First-principles data

CoPt2NiSi4 (Pm), -2% uniaxial strain along [001] / GGA-PBEsol / maximum distance from Co to its first-shell neighbors 2.413 Å / average strain perpendicular to the loading direction 0.684 %
rhombohedral CaGa₂ZrO₆ (R32) / MACE-MPA-0 (machine-learned potential) / formation energy -2.53 eV/atom